- Fm-3m SrCl2(110) on Pnma ScAlO3(100): r2SCAN+rVV10 with HSE06 band edges valence band offset Ev(SrCl₂) − Ev(ScAlO₃) 0.0491 eV, conduction band offset Ec(SrCl₂) − Ec(ScAlO₃) 0.161 eV
- Ti5CuSn3 (P63/mcm), partner: sapphire(0001): DFT-r2SCAN r2SCAN work of adhesion Wad to α-Al₂O₃(0001) 2.13 J/m^2, W_adh/(2γ_film) on a sapphire(0001) substrate calculated with r²SCAN 0.68
- Ti₂AlC(0001) with a ScS(100) overlayer: r2SCAN+rVV10 work of separation per unit area 2.58 J/m^2, shortest interfacial contact distance 2.54 Å, Φ(ScS) − Φ(Ti₂AlC) -2.03 eV
- Pt3Au on amorphous Al2O3: DFT-r2SCAN (remark: a learned potential made the glass; this method failed a lab check: effective work function on HfO₂) eWF 5.06 eV
- Co₂MnSi(211)/Y₂SiO₅(111̄) Schottky contact: r2SCAN+rVV10 with HSE06 band edges (remark: this method failed a lab check: a barrier's change between two metals on one substrate) n-type Schottky barrier height 2.47 eV, p-type Schottky barrier height 4.09 eV
- MgHg₂ZnS₄ (Pmn2₁): DFT-r2SCAN mass per unit volume 5.49 g/cm^3, energy above the lowest-energy combination of other phases 33 meV/atom, atomization energy per atom 2.74 eV atom⁻¹
- HfPt on amorphous ZrO2: r2SCAN with HSE06 band edges (remark: a learned potential made the glass; doubtful) p-type Schottky barrier height 4.16 eV
- Cr(110)–MoSe₂ monolayer interface: r2SCAN+rVV10 energy per unit area to separate the interface into unrelaxed slabs 1.63 J/m^2, interfacial spacing 2.30 Å, contact work function 5.12 eV, VL shift on addition of the two-dimensional layer -0.600 eV
- In₀.₅Ga₀.₅As₀.₀₆₂₅Sb₀.₉₃₇₅/In₀.₀₆₂₅Al₀.₉₃₇₅As₀.₂₅Sb₀.₇₅ grown on In₀.₁₂₅Al₀.₈₇₅Sb(001): HSE06 + spin-orbit coupling conduction band offset Ec(In₀.₀₆₂₅Al₀.₉₃₇₅As₀.₂₅Sb₀.₇₅) − Ec(In₀.₅Ga₀.₅As₀.₀₆₂₅Sb₀.₉₃₇₅) 0.538 eV, valence band offset Ev(In₀.₅Ga₀.₅As₀.₀₆₂₅Sb₀.₉₃₇₅) − Ev(In₀.₀₆₂₅Al₀.₉₃₇₅As₀.₂₅Sb₀.₇₅) 0.468 eV, calculated band gap of In₀.₅Ga₀.₅As₀.₀₆₂₅Sb₀.₉₃₇₅ 0.239 eV, calculated band gap of In₀.₀₆₂₅Al₀.₉₃₇₅As₀.₂₅Sb₀.₇₅ 1.25 eV
- bilayer with HfSSe on top of W₀.₇₅Mo₀.₂₅Te₂: r2SCAN+rVV10 (remark: unreliable, as it has next to no gap) adhesion energy 15.8 meV/Å^2, interlayer spacing 3.67 Å, interfacial dipole shift 0.153 eV
- film of AlF₃(011̄2) on MgNb₂O₆(010): r2SCAN+rVV10 with HSE06 band edges valence band offset Ev(AlF₃) − Ev(MgNb₂O₆) -3.87 eV, conduction band offset Ec(AlF₃) − Ec(MgNb₂O₆) 1.70 eV
- LiSi₂N₃ (P3₁): DFT-r2SCAN in-plane strain for the best match to the GaN(0001) substrate without symmetry breaking 4.1 %, minimum matching area on GaN(0001) within 2% lattice mismatch 167 Å², in-plane strain for the best simple symmetry-conserving match to (0001)-oriented GaN 4.1 %, epitaxial strain on GaN(0001) (best simple match) 4.1 %
- TiS₂–ZrS₃ monolayer interface: r2SCAN+rVV10 with HSE06 band edges (remark: this method failed a lab check: a barrier's change between two contacts, against spectra) n-type Schottky barrier height 1.15 eV, p-type Schottky barrier height 0.873 eV
- BeSe(110) with a KF(100) overlayer: r2SCAN+rVV10 work of separation per unit area 0.165 J/m^2, shortest interfacial contact distance 3.36 Å, interface dipole (ID) -0.196 eV
- bilayer with SiH on top of PtO₂: r2SCAN+rVV10 with HSE06 band edges (remark: unreliable, as it has next to no gap) conduction band offset Ec(SiH) − Ec(PtO₂) 1.90 eV
- film of MgS(100) on MnS(100): r2SCAN+rVV10 with HSE06 band edges valence band offset Ev(MgS) − Ev(MnS) -0.995 eV, conduction band offset Ec(MgS) − Ec(MnS) 0.0197 eV